First-principles data

non-crystalline Se0.63Sb0.32Ag0.05 | r2SCAN+rVV10 (remark: a learned potential made the glass) | gravimetric density 5.289 g/cc | tensile modulus 21.6 GPa | avg. bond length 2.643 Å | energy of formation -0.134 eV/atom
non-crystalline S0.5Te0.43Sb0.07 | r2SCAN+rVV10 (remark: a learned potential made the glass) | gravimetric density 4.336 g/cc | tensile modulus 17.7 GPa | avg. bond length 2.510 Å | energy of formation 0.0819 eV/atom
a-Ti0.58Ca0.24La0.12W0.06 | r2SCAN (remark: a learned potential made the glass) | gravimetric density 4.231 g/cc | mean coordination number 11.9 | avg. bond length 3.246 Å | energy of formation 0.264 eV/atom
non-crystalline Ta0.31Nb0.3Ti0.28Hf0.11O2.31 | r2SCAN+rVV10 (remark: a learned potential made the glass) | gravimetric density 5.851 g/cc | tensile modulus 92.4 GPa | avg. CN of cations 5.69 | avg. bond length 1.971 Å | energy of formation -3.10 eV/atom
non-crystalline Nb0.37La0.36Hf0.27O2 | r2SCAN+rVV10 (remark: a learned potential made the glass) | gravimetric density 6.464 g/cc | tensile modulus 89.1 GPa | avg. CN of cations 6.47 | avg. bond length 2.230 Å | energy of formation -3.44 eV/atom
amorphous Ni53Co30B17 | r2SCAN (remark: a learned potential made the glass) | gravimetric density 8.475 g/cc | mean coordination number 11.9 | avg. bond length 2.393 Å | energy of formation 0.0230 eV/atom
non-crystalline Al0.63B0.31Si0.06O1.53 | r2SCAN+rVV10 (remark: a learned potential made the glass) | gravimetric density 2.696 g/cc | tensile modulus 107 GPa | avg. CN of cations 4.12 | avg. bond length 1.702 Å | energy of formation -2.96 eV/atom
non-crystalline S0.41Te0.39Ge0.11Sn0.09 | r2SCAN+rVV10 (remark: a learned potential made the glass) | gravimetric density 4.419 g/cc | tensile modulus 20.7 GPa | mean coordination number 2.48 | avg. bond length 2.494 Å | energy of formation -0.120 eV/atom
a-Co0.39Fe0.35Si0.14Nb0.12 | r2SCAN (remark: a learned potential made the glass) | gravimetric density 7.850 g/cc | mean coordination number 12.6 | avg. bond length 2.598 Å | energy of formation -0.0549 eV/atom
a-Co0.77Hf0.17B0.06 | r2SCAN (remark: a learned potential made the glass) | gravimetric density 10.36 g/cc | mean coordination number 12.2 | avg. bond length 2.579 Å | energy of formation -0.0518 eV/atom
a-Ta0.56Cu0.26Hf0.18 | r2SCAN (remark: a learned potential made the glass) | gravimetric density 14.30 g/cc | mean coordination number 12.4 | avg. bond length 2.922 Å | energy of formation 0.126 eV/atom
non-crystalline Se0.45Ge0.28As0.22Sb0.05 | r2SCAN+rVV10 (remark: a learned potential made the glass) | gravimetric density 4.649 g/cc | tensile modulus 24.1 GPa | mean coordination number 2.83 | avg. bond length 2.457 Å | energy of formation -0.100 eV/atom